Computed values

| Formula | Space group | Case | Method | Result |
|---|---|---|---|---|
| Mo2N (1 0 0) surface | No. 59 | 7.2 Å slab | MVS | DOS within ~0.2 eV of EF 0.637 states/eV per atom |
| Ag3Rh2Mg4 (10-10) surface | No. 164 | 11.5 Å slab | mBEEF | workfunction 4.09 eV |